Calculated properties

Calculations on O5 Ru1 W1 (No. 38) with HSE03 yield an electronic DOS in a window of about ±0.2 eV centered on the Fermi energy of 0.149 states/eV per atom.
Calculations on Co4 Ge6 Nb1 (No. 121) with r2SCAN yield an E$_f$ of -0.05 eV/atom.
With PET-OMat-S (machine-learned potential), we obtain for Al3 Pt1 Ti2 (No. 65) a lowest zone-center optical phonon frequency (negative if imaginary) of 104.6 cm⁻¹.
Calculations on Bi1 Ge2 Se3 (No. 12) with r2SCAN+rVV10 yield an average of the 2 shortest interatomic distances from the Se site of 2.523 Å.
Calculations on Zr2TiS6 (P-31m) with LDA yield a lowest zone-center optical phonon frequency (negative if imaginary) of 70.03 cm⁻¹.
Calculations on Ag1 Cu3 Nb4 O12 (No. 1) with DD-RSH-CAM yield a theoretical smallest direct gap of 2.546 eV.
Calculations on Ba3 O6 Ru1 (No. 12) with PBEsol yield an electronic DOS in a window of about ±0.2 eV centered on the Fermi energy of 0.558 states/eV per atom, a spin polarisation near the Fermi level of 93.87 % and a maximum spin magnetic moment on a single atom of 1.252 μB.
With r2SCAN, we obtain for Al3 Ga1 O8 Tl1 (No. 8) an E$_f$ of -2.35 eV/atom.
Calculations on Al4 Co4 Ta1 Ti3 (No. 25) with r2SCAN-L yield an electronic DOS in a window of about ±0.4 eV centered on the Fermi energy of 0.982 states/eV per atom.
Calculations on Co3PtN (P-4m2) with HSE12 (remark: not the ground state) yield a theoretical energy gap of 0.00 eV.
Calculations on C$_2$H$_6$N$_{10}$O$_2$ (No. 2) with HSE06+D3 (remark: doubtful) yield a harmonic mean of the directional hole effective masses of 4.040 m₀.
Calculations on 2H-silver aluminium oxide (+6.75% shear, axes [0001] and [11$\bar{2}$0]) with GLLB-SC yield an electron effective mass of 0.52 m₀.
Calculations on Ag1 Cu6 Ni2 Sn3 (No. 44) with r2SCAN yield a unit cell dimension a of 3.907 Å, a unit-cell parameter b of 3.910 Å, a c of 22.28 Å, a ρ$_{calc}$ of 9.395 g/cm3, an avg. NN distance r$_{NN}$ of 2.663 Å and a distance from silver to the closest atom in its first coordination shell of 2.753 Å.
With PBEsol, we obtain for Ga1 Mn1 Ni6 (No. 187) a theoretical energy gap of 0.00 eV.
With r2SCAN-L, we obtain for Ni1 Pt2 Ta1 (No. 119) a V/N of 14.8 A^3/atom.
With PBEsol, we obtain for Cd1 Pb4 Se5 (No. 139) (+2% (110) biaxial strain, out-of-plane dimension fixed) an energy difference ΔE with respect to the unstrained lattice of 8.993 meV/atom and a mean in-plane stress σ$_∥$ (positive = tensile) of 2.441 GPa.